Calculated properties

r2SCAN+rVV10 gives polar orthorhombic (Pca21) Hf0.5Zr0.5O2 ((101) film at -2% biaxial strain, one quasi-random Hf16Zr16O64 cell) a mean polar off-site displacement of the anion sublattice from fluorite of 0.302 Å.
r2SCAN+rVV10 predicts that Pca2₁ HfO2 with 12.5% La on cation sites and 6.25% F on anion sites (fully relaxed, single Hf28La4O60F4 SQS) has a mean polar off-site displacement of the anion sublattice from fluorite of 0.271 Å.